Calculated properties

orthorhombic Sr2Cd2In6O12Te (space group No. 42)
functional: GGA-PBEsol
θD from elastic constants: 161.3 K

tetragonal TiNbMoSi (space group No. 99)
functional: GGA-PBEsol
θD from elastic constants: 464.7 K